hexagonal NbNi$_2$As$_3$ (P6$_3$/mmc, #194) by r2SCAN+rVV10 => volume per atom 15.1 Å^3/atom
tetragonal Bi (I4/mcm, #140) by DFT-PBEsol => G 14 GPa, Young's modulus of elasticity 40 GPa; vs lab value: Bi (R-3m): shear modulus 12 GPa, Young's modulus 32 GPa (in tension)
TlCu3Ti2S5 (P-6m2) by DFT (r2SCAN) => heat of formation -0.83 eV per atom
tetragonal Sr$_2$TeO$_5$ (I$\bar{4}$, #82) by DFT (r2SCAN) => heat of formation -2.15 eV per atom
tetragonal MgZr$_2$Fe$_2$ (P4/mbm, #127), double counting: fixed, bands: r2scan, kelvin: 600 by r2SCAN+DMFT at 600 K with a fixed double counting, paramagnetic => band gap of the paramagnetic state from DMFT 0.0 eV, maximum persistent local magnetic moment along one axis in the paramagnetic state (DMFT) 0.71 Bohr magnetons, largest equal-time local moment along one axis in DMFT 1.86 Bohr magnetons
monoclinic CaC$_2$(1 0 1) surface (P2, #3) by DFT (r2SCAN) => surface formation energy 0.58 J m-2
Ni2Hf3Si2O4 (I4/mmm) by DFT (r2SCAN) => magnetic moment 0.00 μ_B/atom
Ti4MoGe3 (I4/mcm) by DFT (r2SCAN) => magnetic moment 0.00 μ_B/atom
MgNiAl5 (Cmc21) by DFT (r2SCAN) => magnetic moment 0.00 μ_B/atom
PAt3O4 (P21/m) by r2SCAN+rVV10 => heat of formation -1.06 eV per atom
monoclinic LiInI$_4$(1 0 2) surface (P2$_1$/c, #14) by r2SCAN+rVV10 => surface formation energy 0.20 J m-2
orthorhombic CaSn$_2$O$_4$ (Imma, #74) by the RPA on a reaction (on r2SCAN's orbitals, with some energies from r2SCAN) (remark: from its rivals) => RPA average voltage vs. Li down to 1.5 V 1.89 V